r2SCAN+rVV10 predicts that Bi2Sn4Sb [R-3m, rhombohedral] has an electrons per atom (filled shells, Sn 5s) of 1.6, a band centre from the Fermi level (filled shells, Sn 5s) of -6.75 eV, an electrons per atom (filled shells, Sn 5p) of 2.3, a band centre from the Fermi level (filled shells, Sn 5p) of -3.09 eV, an electrons per atom (filled shells, Bi 6s) of 1.8 and a band centre from the Fermi level (filled shells, Bi 6s) of -10.85 eV.
r²SCAN predicts that Ru4Ta3 [Pnma, orthorhombic] has an electrons per atom (filled shells, Ta 5d) of 3.7, a band centre from the Fermi level (filled shells, Ta 5d) of -3.70 eV, an electrons per atom (filled shells, Ru 4d) of 7.3 and a band centre from the Fermi level (filled shells, Ru 4d) of -3.39 eV.
r2SCAN+U predicts that Na2VO8P2 [P2_1/c, monoclinic] has an electrons per atom (filled shells, V 3d) of 3.0, a band centre from the valence band top (filled shells, V 3d) of -3.16 eV, an electrons per atom (filled shells, P 3p) of 1.1, a band centre from the valence band top (filled shells, P 3p) of -6.43 eV, an electrons per atom (filled shells, O 2p) of 5.0 and a band centre from the valence band top (filled shells, O 2p) of -3.94 eV.
r²SCAN predicts that Tl2MgSc [P4/mmm, tetragonal] has an electrons per atom (filled shells, Sc 3d) of 2.0, a band centre from the Fermi level (filled shells, Sc 3d) of -1.48 eV, an electrons per atom (filled shells, Tl 6s) of 1.4, a band centre from the Fermi level (filled shells, Tl 6s) of -6.85 eV, an electrons per atom (filled shells, Tl 6p) of 2.5 and a band centre from the Fermi level (filled shells, Tl 6p) of -2.72 eV.